Simulation summary

With ωB97X-D3(BJ), we obtain for the gas-phase insertion Ti(N(CH3)2)2Cl2 + SiF2 → Ti(N(CH3)2)2(SiClF2)Cl an activation entropy at 298 K and 1 bar (from separated reactants, singlet path) of -180.7 J/(mol K) and a zero-point contribution to the activation enthalpy (from separated reactants, singlet path) of 3.8 kJ/mol.
Calculations on the etch step CH3F(g) → CH3 (on 3 Ta) + F (on 3 Ta) (CH3F breaking its C-F bond) on adsorbate-free Ta(110) (cell area 1.23 nm²) with RPBE//r2SCAN+rVV10 (remark: not checked against measurements) yield an activation barrier (from the adsorbed state) of 0.61 eV, a transition-state energy (relative to the separated reactants) of 0.70 eV, a reverse barrier of 3.24 eV and an overall barrier (largest rise from any state to a later one) of 0.70 eV.
With HSE06, we obtain for a Na interstitial defect neighboring a Hf dopant on a Si site (Na_{i}–Hf_{Si}) in quartz (silica) (P3_221) (charge 0, spin 1/2, about C1 symmetry, nucleus: O with 2 Si at 1.62 to 1.63 Å, 3.39 Å from the atom with the most spin) (remark: this charge is never the stable one) an isotropic ¹⁷O hyperfine coupling a of -17.2 MHz, an axial ¹⁷O hyperfine coupling b (A∥ = a + 2b) of -1.71 MHz, a quadrupole coupling eQVzz/h of ¹⁷O of -5.50 MHz, a field-gradient asymmetry η of 0.12, a net spin on the atom (in its Voronoi cell) of 0.029 electrons and a net s spin on the atom (in its PAW sphere) of 0.002 electrons.
Calculations on an O atom (bonded to 2 In and 1 Ga; to 3 In and 1 Ga without the defect; 2.91 Å from the defect) at interstitial H (charge +1; as a hydroxyl; nearest metals Ga at 2.6 Å, Zn at 2.6 Å, In at 2.7 Å, In at 2.7 Å and In at 2.7 Å) in amorphous In-Ga-Zn oxide (In:Ga:Zn = 2:3:1) with LAK on r2SCAN geometries (remark: such values missed their lab check; a learned potential made the glass; the structure isn't a minimum in HSE06; includes a lasting rearrangement of the glass) yield a quadrupole coupling C_Q of ¹⁷O of 3.20 MHz.
With RPBE, we obtain for B diffusion in bulk fcc Cu (remark: the same calculation in r2SCAN missed its lab check) a migration barrier of the interstitial B of 0.88 eV.
With PBE0-D3(BJ)/SMD//B3LYP-D4 with 12 explicit outer waters, we obtain for the acid dissociation [Mn(C3H3O4)(H2O)4]⁺ ⇌ [Mn(C3H2O4)(H2O)4] + H⁺ in water (ligand, in any protonation state: malonate) (remark: the same calculation in ωB97M-V/SMD missed its lab check; the method's mean absolute error on like measurements is 2.2 log units) a pKa at 25 °C of 1.2.
With r2SCAN, we obtain for In2O3:Te (Ia-3, [Te] = 9.5×10²⁰ cm⁻³, 3.12% of In sites) (charge-neutral periodic doping, site bonded to 6 oxygen atoms, cell fixed to the undoped r2SCAN lattice, dopant site symmetry 3, no spin-orbit interaction) (remark: not checked against measurements; another form is close in energy, and other methods may prefer it) a Fermi level above the conduction band edge of 0.868 eV.
Calculations on interstitial B near the interface of HfO2/SiO2 on Si(001) (model 2) (0.0 Å into the amorphous SiO2 from interface 3, the second interface of SiO2 with HfO2, bonded to 2 O at charge +3, bonded to 2 Hf + 1 O at charge -1) with TASK (remark: one site in one model; shallow levels aren't counted; includes a wider rearrangement of the stack; the defect moves or rebonds away from this site; its depth differs with its charge) yield a stable charge across the gap of Si of 1 e.
Calculations on MoS2 (2H polytype, P63/mmc) containing 7.7×10²⁰ C atoms per cm³ on 2.08% of its S lattice sites (ordered uncharged dopants in a bulk layered crystal, r2SCAN+rVV10-optimized lattice of the undoped material, spin-orbit effects ignored) with TASK on r2SCAN+rVV10 geometries (remark: not checked against measurements) yield a shift of the conduction band edge on doping (aligned at the host's cores) of 0.062 eV, a spectral weight kept by the conduction band edge of 90 % and a share of the conduction band edge on C of 0.3 %.
Calculations on an ordered monolayer of the thiol C18H38S (R-SH → RS* + H*, R = octadecyl, H* on a surface anion) on α-Al2O3 (surface orientation (1-102), no adsorbates) with optB88-vdW on rev-vdW-DF2 geometries (remark: not checked against measurements; a small difference, which magnifies errors) yield a reaction energy per added molecule (on going from 2.74 to 4.11 per nm², negative if favourable) of -4.1 eV.
With PBEsol on HSE06 geometries, we obtain for an Au dopant on a Zr site (Au_{Zr}) in monoclinic zirconium dioxide (P2_1/c) (charge -2, spin 1/2, about C1 symmetry, nucleus: O with 1 Au at 2.09 Å and 3 Zr at 2.09 to 2.24 Å, 2.09 Å from the atom with the most spin) an isotropic ¹⁷O hyperfine coupling a of -43.8 MHz, an axial ¹⁷O hyperfine coupling b (A∥ = a + 2b) of -12.5 MHz, a quadrupole coupling eQVzz/h of ¹⁷O of -3.14 MHz and a net spin on the atom (in its Voronoi cell) of 0.081 electrons.
Calculations on the second transition state (TS2) for breaking the Si-N bond of the Si3N4 model cluster Si(OH)3-NH2 with HF2⁻(aq) (1 further explicit water, etchant at 1 mol/L, associative path; at this point: 2 H transfers) with ωB97M-V/SMD//B3LYP-D4 yield a Si-N Wiberg bond order (bond to the leaving group) of 0.61, an intrinsic atomic orbital charge on the central Si of 1.89 e and an intrinsic atomic orbital charge on the leaving N of -0.94 e.